First-principles data

Q: What does VASP (PBE) give for GaInAs2 strained by +2.5% and capped with CdSe, cation layer first (remark: positive if it keeps its carrier in the second material)?
A: The valence band offset is 1.01 eV and the conduction band offset is -0.100 eV.

Q: What does VASP (PBE) give for the anion-first junction between Al4AsSb3 and underlying AlGaSb2 held at −1% strain (remark: positive if it keeps its carrier in the second material)?
A: The valence band offset is 0.308 eV and the conduction band offset is 0.0313 eV.

Q: What does DFT-r2SCAN give for Na1 O2 Rb1 Zn1 in C2/c?
A: The net moment is 0.0 μB per atom.

Q: What does HSE06 with charge correction, band edges from PBE+U corrected to HSE06 give for the Ca impurity in 400-nm-thick Ga20In16N36 with a doping concentration of 3 × 10¹⁶ cm⁻³?
A: The level above the valence edge is 0.4818 eV.

Q: What does r²SCAN+rVV10 give for the (100) surface of CuP4Se3Cl in P21/c?
A: The semilocal electron affinity is 3.49 eV and the semilocal ionisation energy is 5.16 eV.

Task: estimate the r²SCAN+rVV10 result for Ca1 La2 Pt2 in Cmmm.
Answer: computed band gap 0.0 eV

Q: What does r²SCAN+rVV10 give for RbTa3SnSb4 in P6/mmm?
A: The volume is 29 Å³ per atom.

Q: What does DFT-r2SCAN give for Ni2Ga in C2/m?
A: The net moment is 0.0 μB per atom.

Task: estimate the RPBE result for the (001) surface of Ir2 Mg1 Sb2 Zr1 in P-4m2.
Answer: energy of CH4's fragments side by side in RPBE 0.21 eV

Task: estimate the DFT-r2SCAN result for bridgmanite (MgSiO3).
Answer: hole self-trapping energy 0.85 eV and depth of the self-trapped hole's level 2.35 eV

Q: What does DFT-r2SCAN give for ordered Cs1.5Na0.5WO4 in Pmn21?
A: The net moment is 0.0 μB per atom.

Q: What does DFT-PBEsol give for AlIn3As4 strained by +0.5% and capped with In4PAs3, cation layer first?
A: The size of the barrier's strain is 0.345 %.